SrLaPd2P2 [P-3m1, no. 164] | DFT-r2SCAN | interband contribution to ε2 at 3 eV 7.2 | interband contribution to ε2 at 5 eV 6.3
Ti2Ni2Cu2InGa [P-4m2] | DFT-r2SCAN | interband contribution to ε2 at 3 eV 15 | interband contribution to ε2 at 5 eV 9.5